DFT results

formula, space group, theory, average Pt 4f7/2 binding energy (core-hole method) [eV], maximum Pt 4f7/2 BE difference between sites [eV]
TmPt2Si2, I4/mmm, "r²SCAN, with a core hole", 72.27, 0.00